We ran r2SCAN+rVV10 on AgCl [Pm-3m] and found that its crystallographic density Dx is 6.24 g/cm^3, its energy relative to competing phases is 104 meV atom⁻¹ and its E_coh is 2.81 eV per atom. When AgCl (Fm-3m) is measured, the cohesive energy is 127 kcal/mol. When AgCl (cerargyrite, Fm-3m) is measured, the density is 5.55 g/cm³ (298 K).
When Ge1 Pd1 S1 [P213, cubic] is calculated with r2SCAN, the crystallographic density Dx is 6.77 g/cm^3, the energy relative to competing phases is 23 meV atom⁻¹ and the E_coh is 4.11 eV per atom.
We ran rev-vdW-DF2 on ordered Sb2Te1.5Se1.5 [Cm, monoclinic] and found that its crystallographic density Dx is 5.98 g/cm^3 and its energy relative to competing phases is 39 meV atom⁻¹.
When Cs1 O5 Se1 V1 [P21, monoclinic] is calculated with r2SCAN, the crystallographic density Dx is 3.84 g/cm^3, the energy relative to competing phases is -14 meV atom⁻¹ and the E_coh is 4.66 eV per atom.
When Cu2 Rb1 Si1 [P-6m2, hexagonal] is calculated with r2SCAN, the crystallographic density Dx is 4.27 g/cm^3, the energy relative to competing phases is 41 meV atom⁻¹, the E_coh is 3.34 eV per atom and the density of states at the Fermi level is 0.43 per eV per atom.
We ran r2SCAN on Ag2 Ga1 Ho1 [F-43m, cubic] and found that its crystallographic density Dx is 9.70 g/cm^3 and its density of states at the Fermi level is 0.371 per eV per atom.
We ran r2SCAN on LiTc2Rh3 [P-6m2] and found that its crystallographic density Dx is 10.28 g/cm^3, its energy relative to competing phases is 82 meV atom⁻¹, its E_coh is 5.18 eV per atom and its density of states at the Fermi level is 1.03 per eV per atom.
When Ag1 In1 [R-3m, rhombohedral] is calculated with r2SCAN, the crystallographic density Dx is 8.92 g/cm^3, the E_coh is 2.62 eV per atom and the density of states at the Fermi level is 0.355 per eV per atom.